{"formula": "intermetallic AuAg", "sg": "Pmmn, no. 59", "xc": "LDA", "volume [Å³ per atom]": 16.5}
{"formula": "intermetallic Zr2PdCu3Al2", "sg": "P3m1, no. 156", "xc": "r²SCAN", "volume [Å³ per atom]": 15.8}
{"formula": "HgAs2", "sg": "Pna21", "xc": "PBEsol", "volume [Å³ per atom]": 27.0}
{"formula": "HfTi4S4Se6", "sg": "P3m1, no. 156", "case": "-3.6% uniaxial strain parallel to [1-100]", "xc": "r2SCAN+D3(BJ)", "volume [Å³ per atom]": 20.9}